HSE06 + SOC run on Ge0.9375Sn0.0625/Si0.5625Ge0.4375 on Ge(001) finished: Ec(Si0.5625Ge0.4375) - Ec(Ge0.9375Sn0.0625) = -0.354 eV, Ev(Ge0.9375Sn0.0625) - Ev(Si0.5625Ge0.4375) = 0.469 eV, theoretical band gap of Ge0.9375Sn0.0625 = 0.534 eV, theoretical band gap of Si0.5625Ge0.4375 = 0.649 eV